First-principles data

In₂S₄Sc in Imma (+1.5% shear strain between [100] and [001]) was studied in MACE-MPA-0 (machine-learned potential), where its energy relative to the unstrained cell equals 0.311 meV/atom and its shear stress equals 0.280 GPa. CdHg₂Te₄Zn in I-4 (+1.6% biaxial strain in the (001) plane) was studied in DFT (PBEsol), where its energy relative to the unstrained cell equals 2.057 meV/atom and its mean in-plane stress, positive in tension equals 0.667 GPa. NbP2 in C2/m (-3% biaxial strain in the (010) plane, other dimensions held) was studied in hybrid DFT (HSE06), where its energy relative to the unstrained cell equals 46.91 meV/atom and its mean in-plane stress, positive in tension equals -16.26 GPa. Within MACE-MPA-0 (machine-learned potential), CdPbSTe in R3m (+3% biaxial strain in the (0001) plane) is found to have an energy relative to the unstrained cell of 9.805 meV/atom and a mean in-plane stress, positive in tension of 1.836 GPa. Within DFT-LDA, Co₄PtTi in F-43m (-0.5% biaxial strain in the (111) plane) is found to have an energy relative to the unstrained cell of 0.641 meV/atom and a mean in-plane stress, positive in tension of -2.022 GPa. AgLaO₈W₂ in I-4 (+1.5% uniaxial strain along [110], other dimensions held) was studied in MACE-MPA-0 (machine-learned potential), where its energy relative to the unstrained cell equals 1.021 meV/atom and its uniaxial stress, positive in tension equals 1.472 GPa. Within r2SCAN+D3(BJ), 1T-S₂Ti (+1.5% shear strain between [1-100] and [11-20]) is found to have an energy relative to the unstrained cell of 0.845 meV/atom and a shear stress of 0.943 GPa. Within DFT (PBEsol), chalcopyrite AgInS₂ (+1.5% biaxial strain in the (001) plane) is found to have an energy relative to the unstrained cell of 1.506 meV/atom and a mean in-plane stress, positive in tension of 0.676 GPa. In5Ga3As5Sb3 in R3m (+2.4% biaxial strain in the (0001) plane) was studied in CHGNet 0.3.0+D3(BJ) (machine-learned potential) (remark: doubtful: it relaxed to a cell whose proportions differ from the given one's by over 8%), where its energy relative to the unstrained cell equals 1.870 meV/atom and its mean in-plane stress, positive in tension equals 0.435 GPa. Within non-SCC DFTB (tight binding), O₂Si in P2₁/c (-0.75% biaxial strain in the (100) plane) is found to have an energy relative to the unstrained cell of 0.264 meV/atom and a mean in-plane stress, positive in tension of -0.167 GPa. Within SevenNet-0 (machine-learned potential), Cd₂MgO₅Zn₂ in P1 (-1% biaxial strain in the (001) plane) is found to have an energy relative to the unstrained cell of 0.762 meV/atom and a mean in-plane stress, positive in tension of -0.880 GPa. IrRhSi₂ in P2₁/m (+1% biaxial strain in the (010) plane, other dimensions held) was studied in OFR2, where its energy relative to the unstrained cell equals 4.634 meV/atom and its mean in-plane stress, positive in tension equals 5.534 GPa. Al₂Ru in I4/mmm (-1.5% biaxial strain in the (100) plane) was studied in SCAN, where its energy relative to the unstrained cell equals 6.857 meV/atom and its mean in-plane stress, positive in tension equals -5.646 GPa. Within MACE-MPA-0 (machine-learned potential), Mo₂NbTa₃ in I4/mmm (+1% biaxial strain in the (001) plane) is found to have an energy relative to the unstrained cell of 4.342 meV/atom and a mean in-plane stress, positive in tension of 3.950 GPa. Within PET-OMat-S (machine-learned potential), HfInPd₂ in P4/mmm (-1.5% uniaxial strain along [100]) is found to have an energy relative to the unstrained cell of 0.746 meV/atom and a uniaxial stress, positive in tension of -0.897 GPa. Within EAM (force field), HfGa2-type Al₂Ti (-0.75% biaxial strain in the (001) plane) is found to have an energy relative to the unstrained cell of 0.998 meV/atom and a mean in-plane stress, positive in tension of -1.315 GPa.